Q: What does DFT-r2SCAN give for the (100) surface of tetragonal SrTiNiAs₂ (I4̄m2) (thickness t = 7.9 Å)?
A: The WF is 3.3 eV.

Q: What does DFT-r2SCAN give for the (101) surface of tetragonal Ru₄CoAl₅ (P4/mmm) (thickness t = 11.6 Å)?
A: The WF is 3.9 eV.

Q: What does DFT-r2SCAN give for the (110) surface of WCr4 (I4/m) (13.7 Å film)?
A: The WF is 3.9 eV.

Q: What does BLYP give for the (110) surface of Rh8Cu (I4/mmm) (11.3 Å film)?
A: The WF is 4.6 eV.

Q: What does DFT-HSE06 give for the (110) surface of Ir3PtGa4 (P4/mmm) (4.1 Å film)?
A: The WF is 4.9 eV.

Task: estimate the DFT-r2SCAN result for the (001) surface of monoclinic Zr₂Ni₇ (C2/m) (thickness t = 11.9 Å).
Answer: WF 4.9 eV

Q: What does DFT-HSE06 give for the (100) surface of orthorhombic Zr₂TiN (Immm) (thickness t = 6.6 Å)?
A: The WF is 2.8 eV.

Q: What does DFT (LDA) give for the (100) surface of orthorhombic NiS₂ (Pnnm) (thickness t = 4.5 Å)?
A: The WF is 4.9 eV.